| Formula | Symmetry | System | Theory | ΔE vs. the undeformed cell [meV per atom] | avg. in-plane stress (+ = tension) [GPa] |
|---|---|---|---|---|---|
| trigonal HfSSe | #156 | -2.4% equibiaxial strain in (0001) | r²SCAN+D3(BJ) | 14.62 | -4.276 |
| trigonal PtLaI | #164 | +0.75% equibiaxial strain in (0001) | r²SCAN+D3(BJ) | 0.771 | 0.509 |
| tetragonal Ag2KSbSe4 | #121 | +1% equibiaxial strain in (100) | r2SCAN | -1.795 | -0.007 |
| tetragonal WOCl4 | #79 | biaxially strained by +1% in the (001) plane, cell otherwise fixed | r²SCAN+rVV10 | 0.380 | 0.253 |